Simulation summary

formula & system & theory & remark & result \\
\hline
amorphous LaAlO3 & reaction La-O + CH3OH → La-OCH3 + H-O of one molecule with one La-O bond, at one 2.37 Å bond picked for a low product, with the attacked La bonded to 6 O, and the leaving O to 4 La at angles of 96°, 115° and 138° to the bond & PBE0-D3(BJ) on r2SCAN+rVV10 geometries & the same calculation in r2SCAN+rVV10 missed its lab check on reaction energies; a learned potential made the glass; other bonds change too; the search is unsure in glasses with a metal; the molecule splits at another bond first; the attacked bond doesn't fully break & net reaction energy E_rxn (reference: molecule in vacuum and empty glass matrix, negative values favorable) -1.38 eV \\
the reaction TiCpCl2* → TiCpCl* + Cl* on Si-terminated TiSi(210) (axes b < c < a) & - & rev-vdW-DF2 & this method puts whole depositions too far uphill & reaction energy E_rxn, non-interacting separate adsorbates 0.29 eV \\
Hf(NH2)Br(a) → HfBr(a) + NH2(a), HfN(100), Hf/N termination & - & optB88-vdW//rev-vdW-DF2 & this method puts whole depositions too far uphill & reaction energy E_rxn, non-interacting separate adsorbates 1.40 eV \\
reaction Ni(tmeda)Cl2* + O* → Ni(CH3N(CH3)CH2CHN(CH3)CH3)Cl2* + OH* on Ni(111) & tmeda: tetramethylethylenediamine & r2SCAN+rVV10//rev-vdW-DF2 & this method puts whole depositions too far uphill & reaction energy E_rxn, non-interacting separate adsorbates -0.67 eV \\
(2×1)-reconstructed Si0.5Ge0.5(100) surface with each dimer atom terminated by one hydrogen atom & etch step (*Ge)(*Si)(*SiH)GeH + H(g) → (*Si)(*SiH)GeH2 + *Ge• (H• breaking the Ge-Ge back bond), at a site with one Ge that starts bonded to H at 1.54, Si at 2.40, Si at 2.46 and Ge at 2.44 Å, whose 2.44 Å bond breaks, 1.22 nm² cell & rev-vdW-DF2//r2SCAN+rVV10 & not checked against measurements; one random arrangement of the alloy & ΔE_rxn from isolated reactants to product -1.07 eV \\
the reaction SiN(CH3)2* → N(CH3)2* + Si* on Co/Si-terminated CoSi2(110) & - & r2SCAN+rVV10//rev-vdW-DF2 & not checked against measurements & reaction energy E_rxn, non-interacting separate adsorbates 0.09 eV \\
surface reaction SiClI_ads → SiCl_ads + I_ads on C54-type TiSi2(131) terminated by both Si and Ti atoms (axis convention a < b < c) & - & r2SCAN+rVV10//rev-vdW-DF2 & not checked against measurements & reaction energy E_rxn, non-interacting separate adsorbates -0.05 eV \\
clean GaN(10-10) surface & etch step *NH2 + *NH → *N + NH3(g) (NH3 forming from NH2 and a neighbouring NH; once the site has reacted with 3 HBr), 0.99 nm² cell & RPBE//r2SCAN+rVV10 & not checked against measurements; other bonds change too; the initial surface may have a lower form & reaction energy (to the separated products, at the best site found) 2.70 eV \\
MgF2(110) & ligand transfer F* + AlCl(CH3)2 → CH3* + AlFCl(CH3), which hands CH3 to a top Mg atom (originally bonded to 5 F), 1.58 nm² cell & r2SCAN+rVV10 & not checked against measurements; the product has a lower form & ΔE_rxn (separated reactants → separated products) 2.04 eV; desorption energy of the gaseous reaction product 2.75 eV \\
Ge(111) with one F on each top Ge atom & etch step (*Ge)GeF3 + Cl2(g) → *GeCl + GeClF3(g) (Cl2 breaking the last Ge-Ge back bond; once the site has reacted with 2 F2), 1.25 nm² cell & HSE06-D3(BJ)//r2SCAN+rVV10 & not checked against measurements; an adsorbed atom starts beneath the surface & ΔE_rxn (separated reactants → separated products) -2.34 eV \\
the reaction Ta(NH3)Cp2* → TaCp2* + NH3* on N-terminated ε-TaN(10-11) & - & RPBE//rev-vdW-DF2 & this method puts whole depositions too far uphill & reaction energy E_rxn, non-interacting separate adsorbates -1.83 eV \\
Al2SiO5 with an amorphous structure & reaction Si-O + HCl → Si-Cl + H-O of one molecule with one Si-O bond, at one 1.59 Å bond picked as typical, with the attacked Si bonded to 4 O, and the leaving O to 1 Si and 1 Al at an angle of 143° to the bond & rev-vdW-DF2 on r2SCAN+rVV10 geometries & the same calculation in r2SCAN+rVV10 missed its lab check on reaction energies; a learned potential made the glass; the search is unsure in glasses with a metal; the molecule splits at another bond first & net reaction energy E_rxn (reference: molecule in vacuum and empty glass matrix, negative values favorable) 1.56 eV \\